DFT results

Q: What does PBEsol give for Hg2ZnSe3 (space group P3m1, no. 156) (at 2 GPa)?
A: The change in volume is -3.337 %.